[DFT (r2SCAN)] F at the Σ13 (431)[-111] symmetric tilt grain boundary in fcc Cu, substituting for Cu, 3.07 solute atoms per nm²: minimum F-Cu internuclear distance = 2.05 Å, F solute Bader net charge = -0.78 e, dilation normal to the GB plane relative to the clean GB = -0.08 Å